Computed values

transition-state theory on optB88-vdW//r2SCAN+rVV10 predicts that the reaction [C4H9O3P]H* + Hf(NMe2)4 → [C4H9O3P]Hf(NMe2)3* + HNMe2 (Hf(NMe2)4 = tetrakis(dimethylamido)hafnium) at a full inhibitor layer of butylphosphonic acid (bound by BuPO3H2 + OH* → PC4H10O3* + H2O; 5.4 per nm²) on a-Al₂O₃ with a surface OH coverage of 7.2 per nm² (cell footprint 1.11 nm², gas pressure set to 10 Pa) (remark: not checked against measurements; a chelated product may be lower; a product has no bond to the surface, and might desorb; from a constrained structure, not a true saddle; one patch of a glass that a learned potential made; other bonds change too; the reference layer relaxed to a lower form; the slab has a lower form; the top may be a constrained point on the way into the layer; with estimated vibrations) has a log10 of the net rate per site in s⁻¹ at 150 °C, for this reaction in the absence of competing ones of -7.2, a log10 of the net rate per site in s⁻¹ at 250 °C, for this reaction in the absence of competing ones of -6.9 and a log10 of the net rate per site in s⁻¹ at 350 °C, for this reaction in the absence of competing ones of -6.6.

RPBE + defect scattering theory predicts that Al₂Y (space group Fd3̄m) (remark: not checked against measurements; this defect holds the excess only below a site fraction of about 6e-12 at 400 °C) has an off-stoichiometry residual resistivity coefficient per at.% Al excess, for Al-rich material with V_Y vacancies at low defect concentration of 56.1 μΩ·cm.